DFT results

Q: What does PET-OMat-S (machine-learned potential) give for InGa5P3Bi3 in P3m1?
A: The elastic stiffness coefficient c$_{44}$ is 19.53 GPa, the VRH Poisson's ratio is 0.321, the longitudinal sound velocity v$_l$ (polycrystalline) is 3.399 km/s, the speed of sound (shear waves, polycrystal) is 1.744 km/s and the Debye temperature (elastic) is 192.1 K.